According to HSE06-D3(BJ)//r²SCAN+rVV10, the reaction Li(NH3)* + F* → Li vacancy + LiF(NH3)(g) at a top Li atom (originally bonded to 5 F) on LiF surface with (100) orientation (surface area of 1.18 nm² per cell) (remark: not checked against measurements) has a desorption energy of the volatile etch product of 3.74 eV. According to r2SCAN, an In atom (bonded to 4 O; to 5 O without the defect; 2.98 Å from the defect) at an O vacancy (charge +2; the missing O was bonded to 3 In; nearest metals In at 2.3 Å, In at 2.4 Å, In at 3.0 Å, Ga at 3.5 Å and In at 3.6 Å) in amorphous InGaZnO4 of low density (5.53 g/cm³) (remark: not checked against measurements; a learned potential made the glass; includes a lasting rearrangement of the glass; without the cell's charged background, about 0.2 eV higher per unit of positive charge; with the core hole its sign may differ) has an initial-state ΔBE(In 1s) vs. the In mean in the defect-free film of 0.69 eV and an initial-state ΔBE(In 1s) vs. the same atom without the defect of 0.51 eV.